Bi5SbSe3Te6 (space group Cm), sheet, 1L | r²SCAN+D3(BJ) | ΔHf -0.24 eV atom⁻¹
AtCaF (space group P4/nmm), sheet, 1L | vdW-DF2 (remark: doubtful: it includes the strain energy of another functional's geometry) | ΔHf -2.93 eV atom⁻¹
Hf4ZrS5Se5 (space group Cm) | vdW-DF-C09 (remark: doubtful: it includes the strain energy of another functional's geometry) | ΔHf -1.60 eV atom⁻¹
MgPb6S7 (space group C2/m) | PBEsol | ΔHf -0.67 eV atom⁻¹
Ca8Mg2Rh (space group C2/m) | PET-MAD-S 1.6 (machine-learned potential) | ΔHf -0.11 eV atom⁻¹
AuClTe2 (space group Cm) | PBEsol | ΔHf -0.25 eV atom⁻¹
CoGa4Ru2Sc (space group R-3m) | PBEsol | ΔHf -0.41 eV atom⁻¹
AgAlZr (space group Cmcm) | r2SCAN | ΔHf -0.31 eV atom⁻¹
AuNb5Pd4 (space group P4/mmm) | PET-MAD-S 1.6 (machine-learned potential) | ΔHf -0.29 eV atom⁻¹
Mg3RhSc4 (space group P4/mmm) | r2SCAN | ΔHf -0.30 eV atom⁻¹
Co3GeMoSi3 (space group P1) | PET-OMat-S (machine-learned potential) | ΔHf -0.33 eV atom⁻¹
Mo2NbTa2W2 (space group Amm2) | HSE06 | ΔHf -0.07 eV atom⁻¹
TaW2 (space group C2/m) | r2SCAN | ΔHf -0.09 eV atom⁻¹
In2AlGa3Se6 (space group Cm) | r²SCAN+D3(BJ) | ΔHf -0.66 eV atom⁻¹
AlCr4Te8 (space group F-43m) | MACE-MPA-0 (machine-learned potential) | ΔHf -0.27 eV atom⁻¹
Au5In2Sb2 (space group P-3m1) | BEEF-vdW (remark: doubtful: it includes the strain energy of another functional's geometry) | ΔHf -0.03 eV atom⁻¹